{"compound": "SnPtS4", "space_group": "No. 12", "method": "RPA@r²SCAN", "enthalpy of formation [eV/atom]": -0.56}
{"compound": "Sn3Si5C6Ge2", "space_group": "No. 156", "system": "(0001) biaxial strain, ε∥ = +1.6%, ε⊥ = 0", "method": "rev-vdW-DF2", "density of states N(E) averaged over approximately EF ± 0.4 eV [states/eV per atom]": 0.130, "energy relative to the unstrained structure [meV per atom]": 6.259, "mean in-plane stress σ∥ (positive = tensile) [GPa]": 4.114}